{"compound": "VIr2Al8(001) surface", "space_group": "No. 71", "system": "16.6 Å film", "method": "HISS+SOC", "remark": "doubtful: it includes the strain energy of another functional's geometry", "surface energy [J m⁻²]": 2.38}
{"compound": "TiNb2Mn3", "space_group": "P4/mmm", "system": "(110) surface, 8.5 Å film", "method": "AM05", "remark": "doubtful: it includes the strain energy of another functional's geometry", "surface energy [J m⁻²]": 3.01}
{"compound": "RbKCaH4", "space_group": "I4mm", "system": "(100) surface, 11.0 Å film", "method": "PBEsol", "surface energy [J m⁻²]": 0.29}
{"compound": "WZnAl2", "space_group": "I-4m2", "system": "(100) surface, 3.7 Å film", "method": "SCAN+rVV10", "remark": "doubtful: it includes the strain energy of another functional's geometry", "surface energy [J m⁻²]": 2.51}
{"compound": "Fe3Al2B2(100) surface", "space_group": "No. 65", "system": "4.3 Å film", "method": "r2SCAN", "remark": "doubtful", "surface energy [J m⁻²]": 2.71}
{"compound": "MoNi5(10-10) surface", "space_group": "No. 189", "system": "3.8 Å film", "method": "PBEsol", "surface energy [J m⁻²]": 2.88}
{"compound": "CoPt5Ni6(001) surface", "space_group": "No. 71", "system": "16.8 Å film", "method": "EAM (force field)", "surface energy [J m⁻²]": 2.53}
{"compound": "strontium sulfite(010) surface", "space_group": "No. 11", "system": "10.5 Å film", "method": "LDA", "remark": "doubtful: it includes the strain energy of another functional's geometry", "surface energy [J m⁻²]": 0.81}
{"compound": "Ir2In3(0001) surface", "space_group": "No. 164", "system": "16.5 Å film", "method": "r²SCAN+SOC", "surface energy [J m⁻²]": 1.10}
{"compound": "CaMgGa2(110) surface", "space_group": "No. 225", "system": "9.8 Å film", "method": "PBEsol", "surface energy [J m⁻²]": 0.75}
{"compound": "Ca2CrN3", "space_group": "P-1", "system": "(100) surface, 14.1 Å film", "method": "PET-OMat-S (machine-learned potential)", "surface energy [J m⁻²]": 0.93}
{"compound": "Ta2WC3(110) surface", "space_group": "No. 139", "system": "8.8 Å film", "method": "HSE06", "remark": "doubtful: it includes the strain energy of another functional's geometry", "surface energy [J m⁻²]": 1.56}
{"compound": "Ca4In2O(001) surface", "space_group": "No. 141", "system": "13.7 Å film", "method": "vdW-DF-cx", "remark": "doubtful: it includes the strain energy of another functional's geometry", "surface energy [J m⁻²]": 0.93}
{"compound": "MoPt3Cu2(101) surface", "space_group": "No. 123", "system": "5.3 Å film", "method": "optB88-vdW", "remark": "doubtful: it includes the strain energy of another functional's geometry", "surface energy [J m⁻²]": 2.12}
{"compound": "RhNi2Te6(11-20) surface", "space_group": "No. 162", "system": "6.7 Å film", "method": "r²SCAN+rVV10", "remark": "doubtful: it includes the strain energy of another functional's geometry", "surface energy [J m⁻²]": 0.76}
{"compound": "barium orthosilicate(010) surface", "space_group": "No. 11", "system": "5.7 Å film", "method": "HSE06", "surface energy [J m⁻²]": 0.51}
{"compound": "CsKNa2Te2(11-20) surface", "space_group": "No. 164", "system": "10.7 Å film", "method": "PBEsol", "surface energy [J m⁻²]": 0.30}
{"compound": "MgHfCuZn(110) surface", "space_group": "No. 216", "system": "4.5 Å film", "method": "r²SCAN+SOC", "remark": "doubtful: it includes the strain energy of another functional's geometry", "surface energy [J m⁻²]": 1.37}
{"compound": "CaMgAuIn(110) surface", "space_group": "No. 12", "system": "12.4 Å film", "method": "HSE12s+SOC", "remark": "doubtful: it includes the strain energy of another functional's geometry", "surface energy [J m⁻²]": 0.96}
{"compound": "La2PdIn2", "space_group": "C2/m", "system": "(010) surface, 8.0 Å film", "method": "HSE06", "remark": "doubtful: it includes the strain energy of another functional's geometry", "surface energy [J m⁻²]": 0.89}
{"compound": "Ba3Mg4La(110) surface", "space_group": "No. 123", "system": "14.6 Å film", "method": "PET-OMAD-S (machine-learned potential)", "surface energy [J m⁻²]": 0.37}
{"compound": "Y4ScS4(110) surface", "space_group": "No. 87", "system": "11.9 Å film", "method": "PBEsol", "surface energy [J m⁻²]": 1.14}
{"compound": "Pb5STe4", "space_group": "R-3m", "system": "(11-20) surface, 6.7 Å film", "method": "r2SCAN", "surface energy [J m⁻²]": 0.48}
{"compound": "BaAgF6", "space_group": "C2/m", "system": "(010) surface, 3.8 Å film", "method": "PBEsol", "surface energy [J m⁻²]": 0.18}
{"compound": "RuNiCu", "space_group": "Imm2", "system": "(010) surface, 3.6 Å film", "method": "PBEsol", "surface energy [J m⁻²]": 2.41}
{"compound": "TiWSi", "space_group": "Pnma", "system": "(001) surface, 8.0 Å film", "method": "LDA", "remark": "doubtful: it includes the strain energy of another functional's geometry", "surface energy [J m⁻²]": 2.91}
{"compound": "Ce2Si7", "space_group": "Cmmm", "system": "(110) surface, 22.8 Å film", "method": "r2SCAN", "surface energy [J m⁻²]": 1.05}
{"compound": "CoNi3(110) surface", "space_group": "No. 123", "system": "6.9 Å film", "method": "r2SCAN", "remark": "doubtful: it includes the strain energy of another functional's geometry", "surface energy [J m⁻²]": 2.54}
{"compound": "MnAlSi(001) surface", "space_group": "No. 129", "system": "11.4 Å film", "method": "MS-B86bl", "remark": "doubtful: it includes the strain energy of another functional's geometry", "surface energy [J m⁻²]": 1.69}
{"compound": "Au2Cu(010) surface", "space_group": "No. 62", "system": "4.0 Å film", "method": "WC", "remark": "doubtful: it includes the strain energy of another functional's geometry", "surface energy [J m⁻²]": 1.64}
{"compound": "VSnO4(110) surface", "space_group": "No. 109", "system": "4.6 Å film", "method": "MACE-MPA-0 (machine-learned potential)", "surface energy [J m⁻²]": 0.89}
{"compound": "scheelite-type LiBiF4(001) surface", "system": "11.2 Å film", "method": "LDA", "remark": "doubtful: it includes the strain energy of another functional's geometry", "surface energy [J m⁻²]": 0.95}